First-principles data

compound; symmetry; method; calculated energy band gap [eV]
FrRb2Ag3Sb2; R-3m; B1WC; 1.82